First-principles data

We ran r²SCAN on Sc2SiTe in R-3m (remark: without scattering by electrons; metallic, and in good metals electrons carry most of the heat; the lattice part leaves out scattering by electrons, so may be too high) and found that its electronic contribution to the thermal conductivity at 300 K (Wiedemann–Franz law) is 34.00 W/(m K), its a-axis lattice thermal conductivity at 300 K (r2SCAN, phonon BTE) is 9.03 W/(m K), its lattice contribution to the thermal conductivity along b at 300 K (Boltzmann transport, r2SCAN meta-GGA) is 9.03 W/(m K), its c-axis phonon thermal conductivity κ_ph at T = 300 K (Boltzmann transport equation, r²SCAN meta-GGA) is 8.75 W/(m K), its lattice contribution to the thermal conductivity at 300 K (directional average, single isotope per element, r2SCAN + BTE) is 9.31 W/(m K) and its lattice thermal conductivity along the most conductive direction at 300 K (BTE, r2SCAN) is 9.03 W/(m K).